Relaxed structures from a DFT study of interstitial W in In4AsP3 (P-43m)

They can include metastable forms and reference structures, such as a clean host or a free molecule. Learned potentials proposed many of the starting structures, and made any amorphous part.

A periodic cell (As6In24P18W, charge +2, atomic moments summing to 1.6 μB), relaxed in r2SCAN+rVV10 with forces of up to 0.23 eV/Å left:
49
Lattice="-5.9341 -5.9341 5.9341 -5.9341 5.9341 5.9341 -5.9341 0 -11.8683" pbc="T T T"
In -7.551 1.481 -7.442
P -8.702 -2.86 -6.073
As -5.903 0.101 -5.966
As -11.878 -5.874 -5.862
As -11.903 0 -5.882
P -8.938 2.975 -5.949
In -10.352 1.512 -4.453
In -7.412 -1.266 -4.394
In -10.517 -4.336 -4.255
P -11.846 3.004 -3.065
P -2.962 -0.081 -2.96
P -12.014 -2.892 -2.874
P -8.96 0.046 -2.905
P -5.841 2.889 -2.934
In -13.28 1.494 -1.681
In -10.443 4.465 -1.557
In -16.34 -1.455 -1.46
In -10.405 -1.508 -1.472
In -4.449 -1.535 -1.479
In -7.43 1.522 -1.488
In -7.475 -4.427 -1.342
P -8.866 3.069 -0.076
P -8.922 -2.917 0.048
As -5.95 -0.01 0.002
As -11.935 0.098 0.129
In -10.281 -4.461 1.54
In -13.317 -1.73 1.538
In -7.417 -1.493 1.543
In -1.57 -1.477 1.491
In -4.434 1.504 1.524
W -13.741 1.643 1.509
In -10.164 1.559 1.47
In -7.39 4.435 1.501
P -11.973 2.874 2.821
P -5.988 -3.025 2.976
P -14.619 -0.119 3.014
P -3.042 -0.053 2.993
P -8.862 0.016 2.99
P -5.919 2.982 2.983
In -10.357 -1.481 4.417
In -4.568 -1.527 4.438
In -7.407 1.526 4.441
In -7.497 -4.456 4.458
P -8.942 -2.968 5.93
P -8.909 2.946 5.928
As -11.808 0.022 5.962
In -7.53 -1.493 7.431
In -10.341 1.533 7.477
P -8.934 0.004 8.929

A periodic cell (As6In24P18W, charge +3, atomic moments summing to 2.5 μB), relaxed in r2SCAN+rVV10 with forces of up to 0.11 eV/Å left:
49
Lattice="-5.9341 -5.9341 5.9341 -5.9341 5.9341 5.9341 -5.9341 0 -11.8683" pbc="T T T"
P -8.902 0.003 -8.843
In -7.478 1.545 -7.384
P -8.903 -3.127 -5.934
As -11.858 0.006 -5.921
As -5.943 0.004 -5.948
P -8.898 3.198 -5.935
In -10.321 1.545 -4.485
In -7.424 -1.559 -4.441
In -13.414 -1.42 -4.362
In -10.547 -4.235 -4.254
P -11.767 3.096 -3.099
P -5.909 -2.933 -2.962
P -8.899 0.005 -3.025
P -2.909 -0.024 -2.921
P -11.964 -2.843 -2.839
P -14.89 0.023 -2.76
P -5.791 2.816 -2.831
In -13.188 1.711 -1.684
In -7.397 -4.401 -1.552
In -10.319 4.517 -1.57
In -4.402 -1.517 -1.489
In -10.331 -1.448 -1.483
In -7.466 1.442 -1.476
P -8.953 2.966 -0.073
P -8.912 -2.989 -0.032
As -17.691 0.024 -0.004
W -14.832 -0.046 -0.008
As -11.981 0.026 -0.004
As -5.932 -0.043 0
In -7.501 4.429 1.442
In -10.29 -4.5 1.498
In -7.465 -1.518 1.488
In -1.538 -1.449 1.481
In -4.399 1.443 1.475
In -10.398 1.553 1.509
In -13.106 -1.684 1.701
P -14.776 0.026 2.761
P -6.077 2.817 2.828
P -8.957 -0.024 2.919
P -5.957 -2.933 2.96
In -4.694 4.243 4.235
In -7.403 -4.379 4.424
In -4.444 -1.557 4.44
In -7.51 1.435 4.434
In -10.3 -1.505 4.49
As -11.867 -0.007 5.934
P -8.851 -2.965 6.005
P -8.887 2.945 5.964
In -10.404 1.532 7.486
